Computed values

Within PBE, tetragonal Sn2PbBaO6 in I-42m is found to have a mass density of 7.904 g/cm^3, a mean NN distance of 2.216 Å, a unit-cell parameter a of 5.826 Å, a cell parameter along the c axis of 8.391 Å and an average distance between Sn and its 6 nearest neighbours of 2.092 Å.
Within r²SCAN, monoclinic ordered Hf0.25Zr0.75SnS4 in P2/m is found to have a mass density of 4.185 g/cm^3, a mean NN distance of 2.557 Å, a unit-cell parameter a of 7.368 Å, a b lattice parameter of 7.344 Å, a cell parameter along the c axis of 10.56 Å and a conventional unit-cell parameter β of 90.22 degrees.
Within PBEsol, tetragonal ReCaSr2S6 in I4/m is found to have a mass density of 4.355 g/cm^3, a mean NN distance of 2.507 Å, a unit-cell parameter a of 6.665 Å, a cell parameter along the c axis of 10.20 Å and an average distance between Sr and its 8 nearest neighbours of 3.166 Å.
Experimentally, HfTiO4 (Pbcn) has a density of 7.21 g/cm³. HfTiO4 in I41md was studied in PBEsol, where its mass density equals 7.082 g/cm^3, its mean NN distance equals 1.965 Å, its unit-cell parameter a equals 6.658 Å, its cell parameter along the c axis equals 6.144 Å, its average distance between Ti and its 6 nearest neighbours equals 1.974 Å and its average distance between Hf and its 6 nearest neighbours equals 2.063 Å.
Within PBEsol, orthorhombic Pb5SnS4Se2 in Cmmm is found to have a mass density of 7.604 g/cm^3, a mean NN distance of 2.931 Å, a unit-cell parameter a of 5.948 Å, a b lattice parameter of 17.79 Å, a cell parameter along the c axis of 5.947 Å and an average distance between Pb and its 6 nearest neighbours of 2.978 Å.
orthorhombic ordered Mg0.75Zn0.25Se in Cmmm was studied in PBEsol, where its mass density equals 4.767 g/cm^3, its mean NN distance equals 2.681 Å, its unit-cell parameter a equals 7.641 Å, its b lattice parameter equals 10.85 Å, its cell parameter along the c axis equals 3.819 Å and its average distance between Se and its 6 nearest neighbours equals 2.705 Å.
monoclinic SnZrTe4 in C2/m was studied in rVV10, where its mass density equals 6.098 g/cm^3, its mean NN distance equals 2.977 Å, its unit-cell parameter a equals 7.150 Å, its b lattice parameter equals 4.113 Å, its cell parameter along the c axis equals 13.56 Å and its conventional unit-cell parameter β equals 100.4 degrees.
rhombohedral Sc2BaB2O7 in R32 was studied in PBE, where its mass density equals 2.762 g/cm^3, its mean NN distance equals 1.630 Å, its unit-cell parameter a equals 5.295 Å, its cell parameter along the c axis equals 26.81 Å and its average distance between Sc and its 4 nearest neighbours equals 1.987 Å.
Within PBE, monoclinic InSbSeTe2 in Pm is found to have a mass density of 5.957 g/cm^3, a mean NN distance of 2.890 Å, a unit-cell parameter a of 7.278 Å, a b lattice parameter of 4.239 Å, a cell parameter along the c axis of 10.53 Å and a conventional unit-cell parameter β of 101.6 degrees.
rhombohedral TiNiZn3SiO8 in R3m was studied in PBEsol, where its mass density equals 5.417 g/cm^3, its mean NN distance equals 1.830 Å, its unit-cell parameter a equals 5.849 Å, its cell parameter along the c axis equals 14.24 Å, its average distance between Ni and its 6 nearest neighbours equals 2.067 Å and its average distance between Zn and its 6 nearest neighbours equals 2.092 Å.
Within r²SCAN, monoclinic ordered Ta0.75Nb0.25P in C2 is found to have a mass density of 9.982 g/cm^3, a mean NN distance of 2.529 Å, a unit-cell parameter a of 4.705 Å, a b lattice parameter of 11.41 Å, a cell parameter along the c axis of 4.706 Å and a conventional unit-cell parameter β of 90.08 degrees.
tetragonal ordered CuGaSe1.5S0.5 in I4/mmm was studied in PBEsol, where its mass density equals 6.431 g/cm^3, its mean NN distance equals 2.549 Å, its unit-cell parameter a equals 5.177 Å, its cell parameter along the c axis equals 10.32 Å, its average distance between Se and its 6 nearest neighbours equals 2.596 Å and its average distance between S and its 6 nearest neighbours equals 2.557 Å.